First-principles data

[scalar-relativistic PBE0] neutral Fe atom interacting with a neutral Lu atom in vacuum, state: lowest found, energy reference: free atoms (remark: not checked against measurements): two-body interaction energy at 0.7 Å separation = 651.4 eV, two-body interaction energy at 0.8 Å separation = 358.8 eV, two-body interaction energy at 0.9 Å separation = 202.9 eV, two-body interaction energy at 1 Å separation = 117.8 eV, two-body interaction energy at 1.1 Å separation = 69.26 eV, two-body interaction energy at 1.2 Å separation = 40.57 eV
[scalar-relativistic r2SCAN] an isolated pair of neutral Al and Pb atoms, lowest electronic state found, relative to the separate atoms (remark: not checked against measurements; lacks spin-orbit coupling, which matters here): two-body interaction energy at 1.6 Å separation = 11.02 eV, two-body interaction energy at 1.8 Å separation = 4.114 eV, two-body interaction energy at 2 Å separation = 0.795 eV, two-body interaction energy at 2.2 Å separation = -1.004 eV, two-body interaction energy at 2.4 Å separation = -1.917 eV
[scalar-relativistic PBE0] neutral P atom interacting with a neutral Cd atom in vacuum, state: lowest found, energy reference: free atoms (remark: not checked against measurements): two-body interaction energy at 1.2 Å separation = 45.93 eV, two-body interaction energy at 1.3 Å separation = 30.52 eV, two-body interaction energy at 1.4 Å separation = 20.36 eV, two-body interaction energy at 1.5 Å separation = 13.51 eV, two-body interaction energy at 1.6 Å separation = 8.832 eV, two-body interaction energy at 1.8 Å separation = 3.484 eV
[scalar-relativistic Hartree-Fock] neutral Nb atom interacting with a neutral Tl atom in vacuum, state: lowest found, energy reference: free atoms (remark: not checked against measurements; lacks spin-orbit coupling, which matters here): two-body interaction energy at 1.8 Å separation = 13.65 eV, two-body interaction energy at 2 Å separation = 6.183 eV, two-body interaction energy at 2.2 Å separation = 2.497 eV, two-body interaction energy at 2.4 Å separation = 0.763 eV, two-body interaction energy at 2.6 Å separation = -0.010 eV